MgFe2O4 (space group Fd-3m) was studied in r2SCAN+U, where its energy of formation equals -2.1 eV/atom. Experiment gives MgFe2O4 (Fd-3m) a formation enthalpy of -1428 kJ/mol (α, cubic).
The (10-1) face of Ag3F8 (space group P21/c) (top layer AgF3, then half a layer of F and Ag, from the bulk band edges) was studied in DFT-r2SCAN, where its electron affinity equals 7.9 eV.
A neutral nickel vacancy defect in SrNiIn4 (space group Cmcm) (Ni-rich) was studied in DFT-r2SCAN, where its defect formation energy equals 0.7 eV.
The (130) face of CaReO4Cl·2H2O (space group Cmcm) (top layer O (out of ReO4), then ClH2, ReO3 (out of ReO4) and Ca, from the bulk band edges) was studied in DFT-r2SCAN, where its ionization energy equals 8.0 eV.
An arsenic antisite on the indium site in wurtzite InAs (in the growth that favours it most) was studied in r2SCAN+rVV10 with HSE06 band edges (remark: further charges may be stable), where its formation energy with Fermi level at valence band top (charge +2) equals 0.82 eV and its formation energy with Fermi level at valence band top (charge +1) equals 0.95 eV.
A defect pair of iron substituting for gallium and fluorine at an interstitial site in GaN was studied in DFT-r2SCAN (remark: Fe_Ga–F_i can rearrange into a lower defect; F_i can rearrange into a lower defect), where its binding energy (positive if they attract) (Fe_Ga(0) + F_i(0) → Fe_Ga–F_i(0)) equals 1.01 eV and its binding energy (positive if they attract) (Fe_Ga(0) + F_i(-1) → Fe_Ga–F_i(-1)) equals 0.18 eV.
Within r2SCAN with HSE06 band edges, gallium substituting for titanium in Ag2TiF6 (space group P42/mnm) (in the growth that favours it most) (remark: further charges may be stable) is found to have a formation energy with Fermi level in mid gap of -0.41 eV.
Within r2SCAN with HSE06 band edges, Al on Sn's site in ZnSnF6 (space group R-3) (remark: further charges may be stable) is found to have a unpaired electrons (charge 0) of 1 and a unpaired electrons (charge -1) of 0.00.
Barium substituting for rubidium in Rb2PbO3 (space group Pnma) (in the growth that favours it most) was studied in r2SCAN with HSE06 band edges (remark: further charges may be stable), where its formation energy with Fermi level at valence band top (charge +1) equals -1.61 eV.
Within r2SCAN with HSE06 band edges, a native yttrium interstitial in Y3Cu3Sb4 (space group I-43d) is found to have a zero phonon line (hole capture at charge +2) of 0.41 eV, a relaxation energy (hole capture at charge +2) of 0.05 eV, an emission peak if radiative (hole capture at charge +2) of 0.36 eV and an emission width at 300 K (hole capture at charge +2) of 0.12 eV.
The (10-14) face of GaRhO3 (space group R-3) (top layer O, then 2 O, from the bulk band edges) was studied in DFT-r2SCAN, where its electron affinity equals 4.7 eV.
BSeF (space group R3m) was studied in r2SCAN+rVV10, where its exfoliation energy equals 15.9 meV/Å², its exfoliation energy equals 49 meV/atom, its exfoliation energy from a better stacking equals 16.2 meV/Å² and its layer step in vacuum level equals 1.63 eV.
The (11-20) face of Na6CoS4 (space group P63mc) (top layer Na (out of NaS), then S (out of NaS), Na, Na2CoS2, Na, NaS, NaS and Na, from the bulk band edges) was studied in DFT-r2SCAN, where its electron affinity equals 1.4 eV.
Within r2SCAN with HSE06 band edges, nitrogen substituting for oxygen in LiNbO3-type MgTiO3 (space group R3c) (in the growth that favours it most) is found to have a formation energy with Fermi level in mid gap of 2.38 eV.
The (010) face of AgZnPS4 (space group Pna21) (top layer ZnS, then S, from the bulk band edges) was studied in DFT-HSE06, where its ionization energy equals 6.8 eV.
Within r2SCAN+rVV10, the (10-1) face of C3H4KN7O (space group P21) (top layer K (out of KH), then O, H (out of KH) and HN2, from the bulk band edges) is found to have an ionization energy of 5.4 eV.